First-principles data

| Formula | Space group | Case | Theory | Remark | Result |
|---|---|---|---|---|---|
| the reaction Al(iPr-amd)(C2H5)2* → Al(iPr-amd)(C2H5)* + C2H5* on Al/Ni-terminated NiAl(110) | - | iPr-amd: N,N'-diisopropylacetamidinate | rev-vdW-DF2 | this method missed its lab check | forward activation barrier from the adsorbed reactant 0.79 eV; saddle-point energy with respect to the gaseous reactant -0.14 eV |
| one Y atom on an ideal, vacancy-free GaS ML membrane (freestanding) | - | - | HSE06+rVV10 on r2SCAN+rVV10 geometries | the same calculation in r2SCAN+rVV10 missed its lab check; a lower state that displaces an atom of the sheet isn't counted | E$_{b}$ at the lowest-energy site, relative to the free atom (positive = bound) 2.78 eV |
| NH$_{2}$ on NH-precovered Mo(110) (7.1 NH/nm²) | - | 1.12 nm² cell | optB88-vdW//rev-vdW-DF2 | the same calculation in rev-vdW-DF2 missed its lab check on clean surfaces; the layer has a lower arrangement that the search missed; the search may have missed a lower arrangement of the layer | formation energy ΔE$_{f}$ with respect to gaseous NH$_{3}$ and H$_{2}$ -1.04 eV; ΔΔE_ads vs. clean surface (positive = weaker binding) 0.22 eV |
| free-standing monolayer 1H-MoS$_{2}$ with one Nb_Mo substitutional defect and one adsorbed Cr atom | - | - | rev-vdW-DF2 on r2SCAN+rVV10 geometries | the same calculation in r2SCAN+rVV10 missed its lab check | E$_{b}$ at the lowest-energy site, relative to the free atom (positive = bound) 3.02 eV; saddle-point energy for permeation relative to the free atom 0.37 eV; energy of the lowest-energy site referenced to the adatom on the pristine sheet -1.63 eV; relative energy of the pass-through transition state (zero: adatom on pristine sheet) 1.75 eV |
| Hf(NMe2)4 adsorbed on bare bixbyite In2O3(111) | - | coverage 0.56 per nm², intact | r2SCAN+rVV10 | - | surface preparation energy (distortion to the adsorption geometry) 0.51 eV; E(adsorbate in adsorbed geometry) − E(relaxed free adsorbate) 1.47 eV; interaction energy of the deformed adsorbate and surface -5.34 eV; non-local van der Waals contribution to the adsorption energy -1.06 eV |
| B20 CoSi | P213 | B on Si's site | PBEsol | not checked against measurements | relaxation volume -4.9 Å3; on-site magnetic moment of the solute 0.0 Bohr magnetons; change in total magnetic moment due to the defect 0.0 Bohr magnetons; strain derivative of the formation energy under tensile biaxial strain in the (001) plane 89 meV/%; strain coefficient of the formation energy for uniaxial stress along [100], tension positive 32 meV/% |
| Cu | Fm-3m | adsorbed atomic O on the (100) surface, unreconstructed, with the step along [011], on the vicinal (9 -1 1) surface with terraces 11.4 Å wide, one O per 7.6 Å of step | r2SCAN+rVV10 on rescaled PBEsol geometries | not checked against measurements; sensitive to the k-mesh; the binding is too near zero to tell its sign | step binding energy (most stable step site vs. most stable terrace site, positive if the step is favored) 0.00 eV; change in step energy per unit length on moving O from the terrace to the step 0 meV/Å; log10 enrichment factor of the preferred step site over the preferred terrace site from dilute-limit Boltzmann statistics at 25 °C 0.0; log10 enrichment factor of the preferred step site over the preferred terrace site from dilute-limit Boltzmann statistics at 200 °C 0.0; log10 enrichment factor of the preferred step site over the preferred terrace site from dilute-limit Boltzmann statistics at 400 °C 0.0 |
| the aqueous cleavage of the Si-O bond of Si(OSiH3)2(OH)-OSiH3 (a cluster model of SiO2) by H3PO4 with H3O⁺ | - | 3 further explicit waters, etchant at 1 mol/L, its parts already together, associative path | r2SCAN-D4/SMD//B3LYP-D4 | this method missed its lab check | effective activation Gibbs energy at 25 °C (maximum rise above the lowest preceding minimum, reactants included) 63.9 kJ/mol; log10 of the per-bond transition state theory rate in s⁻¹ at 25 °C with 1 M preformed etchant complex 1.6 |
| diamond cubic Si | - | C at an interstitial site paired with C at an interstitial site, charge -1, spin 1/2, about Cs symmetry, nucleus: Si with 2 C at 1.78 to 1.86 Å and 3 Si at 2.32 to 2.48 Å, 1.86 Å from the atom with the most spin, mean of 2 alike | DD-PBE0 on HSE06 geometries | - | atomic spin population (Voronoi partitioning) 0.016 electrons |
| low-density a-InGaZnO$_{4}$ (ρ = 5.53 g/cm³) | - | O atom (bonded to 2 In and 1 Zn at 1.93 to 2.06 Å), defect-free, quenched sample 6 | r²SCAN | such values missed their lab check; a learned potential made the glass | ¹⁷O C_Q 5.37 MHz; EFG asymmetry parameter η 0.21 |
| dissociation of adsorbed SiCl$_{2}$F into SiClF* and Cl* on Si-terminated C54 TiSi$_{2}$(111) | - | - | optB88-vdW//rev-vdW-DF2 | not checked against measurements | reaction energy relative to isolated adsorbed species, without coadsorbate interactions 0.20 eV |
| W(110) (clean surface) | - | surface W atom (bonded to H and 10 W, and to S of the adsorbate; 0.1 Å above the adsorbate-free surface's top heavy atom) beside reacted HexSH (split into C6H13S (on W) and H (on W)), coverage 0.88 per nm² | r2SCAN+rVV10 | other products may be lower | tungsten–hydrogen bond length 2.03 Å; length of the shortest tungsten–tungsten bond 2.70 Å; maximum W–W bond length 3.19 Å; W–S bond length to the adsorbate 2.44 Å |
| gaseous Ta(CH2Ph)Cl4 | - | - | PBE0-D3(BJ) | - | Ta-C bond distance, center to ligand 2.170 Å; shortest Ta-Cl distance, centre to ligand 2.277 Å; max. Ta-Cl bond length (central atom to ligand) 2.320 Å; intrinsic atomic orbital charge on the central Ta 1.34 e; central-atom Ta charge from Bader charge analysis 2.51 e |
| unmodified cobalt (0001) | - | ordered monolayer of the phosphonic acid C12H27O3P (R-PO(OH)2 → RPO3H* + ½ H2, R = dodecyl), 3.81 molecules per nm², 1 per cell | rev-vdW-DF2 | not checked against measurements; uncertain by about 0.2 μB | change in slab spin moment due to the molecular overlayer (ferromagnetic state) 0.1 μB per molecule |
| amorphous SiO$_{2}$ with 4.1 Si-CH$_{3}$ groups/nm² | - | C atom (in C5H2F6O2; bonded to 2 C and O) of reacted hexafluoroacetylacetone (enol) (turned into C6H5F6O2 (with CH3 from the slab, on Si)), coverage 0.69 per nm² | r2SCAN on r2SCAN+rVV10 geometries | one small patch, and a learned potential made the glass; other products may be lower | ground-state Bader charge of C 0.53 e; q$_{Bader}$(C) with the core hole (hole charge included) -0.54 e; Bader electron gain ΔN of the adsorbate in response to core ionization (overestimates the transferred charge) 0.19 |
| diamond (C) | - | Zn at an interstitial site, neutral, 1e20 defects/cm³ | r2SCAN + T-matrix and Boltzmann transport | this method missed its lab check | LTC at room temperature with the defect modelled as massless and altering only the interatomic force constants 636 W/mK |
| gas-phase reaction SiH3F → SiH2F + H | - | - | a collision-limit estimate on PBE0-D3(BJ) | not checked against measurements | log10 k$_{∞}$ (s⁻¹), upper bound, 200 °C -23.9; log10 k$_{∞}$ (s⁻¹), upper bound, 300 °C -16.7; log10 k$_{∞}$ (s⁻¹), upper bound, 400 °C -11.6 |
| β-Si$_{3}$N$_{4}$ (0001) facet functionalized with NH$_{2}$ at 6.0/nm² and NH at 6.0/nm² | - | C atom (in CH5AlN; bonded to 3 H and Al) of the adsorbed product of the step N-AlMe2* + NH3 → N-AlMe(NH2)* + CH4 (earlier: AlMe3 monomer binds at N-H and loses Me as CH4), coverage 0.67 per nm² | r2SCAN on r2SCAN+rVV10 geometries | the product may have lower forms | ground-state Bader charge of C -0.57 e; q$_{Bader}$(C) with the core hole (hole charge included) -1.31 e; Bader electron gain ΔN of the adsorbate in response to core ionization (overestimates the transferred charge) 0.14 |
| tetragonal (P42/nmc) HfO2 | - | clamped to the polar phase's (101) plane at +3% biaxial strain, in its own lowest orientation | r2SCAN+rVV10 | not checked against measurements; the tetragonal cell is distorted, and is tetragonal only on average | smallest of the three pseudocubic lattice parameters 5.038 Å; middle pseudocubic lattice parameter 5.169 Å; longest cell edge in the pseudocubic setting 5.189 Å |
| breaking of the germanium-germanium bond in GeF$_{3}$-GeH$_{3}$ (a molecular model of germanium) by the HF$_{2}$⁻ ion in water | - | 3 further explicit waters, etchant at 1 mol/L, associative path | LC-ωPBE-D3(BJ)/SMD//B3LYP-D4 | this method missed its lab check; the change with temperature is unreliable; B3LYP-D4 and ωB97M-V disagree, so the saddle may be misplaced; ωB97M-V's barriers for Ge and SiGe are far above those from measured etch rates | log₁₀(k$_{TST}$/s⁻¹) per bond (80 °C, [etchant] = 1 M) -10.5 |
| AlHI$_{2}$ on Al-terminated Al$_{3}$Ti(110) | - | - | r2SCAN+rVV10//rev-vdW-DF2 | the same calculation in rev-vdW-DF2 missed its lab check on binding energies | ΔG of adsorption at 200 °C and a pressure of 10 Pa, harmonic adsorbate model -1.12 eV; ΔG of adsorption at 300 °C and a pressure of 10 Pa, harmonic adsorbate model -0.85 eV; ΔG of adsorption at 400 °C and a pressure of 10 Pa, harmonic adsorbate model -0.58 eV |
| perovskite GdScO3 | - | (001) film at -3% biaxial strain, space group P21/m, pseudocubic axes a ≤ b | PBEsol | not checked against measurements | unit-cell edge length a 3.821 Å; cell parameter along the b axis 3.821 Å; lattice parameter c 4.056 Å; volume per formula unit 59.14 Å3; average inter-octahedral bond angle at the shared anions 140.9 deg; maximum absolute deviation of the lattice angles α, β, γ from 90° 2.9 deg |
| isolated neutral Se–Ru atom pair | - | lowest electronic state found, relative to the separate atoms | scalar-relativistic PBE0 | not checked against measurements | interaction energy at a separation of 0.7 Å 697.7 eV; interaction energy at a separation of 0.8 Å 430.4 eV; interaction energy at a separation of 0.9 Å 271.3 eV; interaction energy at a separation of 1 Å 170.8 eV; interaction energy at a separation of 1.1 Å 106.4 eV; interaction energy at a separation of 1.2 Å 65.61 eV |
| antipolar orthorhombic Pbca Hf$_{0.5}$Zr$_{0.5}$O$_{2}$ with a beryllium cation fraction of 3.12% and a compensating oxygen-vacancy concentration of 1.56% of O sites | - | stress-free, one quasi-random Zr16Hf15BeO63 cell | HSE06 on r2SCAN+rVV10 geometries | not checked against measurements | calculated energy gap (counting any defect levels) 5.54 eV |